{"compound": "V2MoTe6", "space_group": "C2/m", "system": "-0.75% uniaxial strain along [010]", "method": "r2SCAN+D3(BJ)", "lowest optical phonon at the zone centre (negative if imaginary) [cm⁻¹]": 57.61}
{"compound": "TiP2O6F2", "space_group": "P-3m1, trigonal", "system": "+1.5% biaxial strain in the (0001) plane, other dimensions held", "method": "SevenNet-l3i5+D3(BJ) (machine-learned potential)", "energy relative to the unstrained cell [meV/atom]": 4.419, "mean in-plane stress, positive in tension [GPa]": 3.521}
{"compound": "yttrium scandium carbide YScC", "space_group": "P2/m, monoclinic", "system": "+0.8% uniaxial strain along [010]", "method": "DFT-r2SCAN", "lattice constant a [Å]": 5.973, "lattice constant b [Å]": 3.519, "lattice constant c [Å]": 6.095, "density [g/cm³]": 3.930, "mean distance to the nearest neighbour [Å]": 2.349, "shortest distance from Sc to its first shell of neighbours [Å]": 2.278}
{"compound": "MgPd2Cu", "space_group": "P4/mmm", "method": "DFT-r2SCAN", "resistivity times mean free path, ρλ (in the basal plane) [10⁻¹⁶ Ω m²]": 14.56, "resistivity times mean free path, ρλ (along c) [10⁻¹⁶ Ω m²]": 19.44}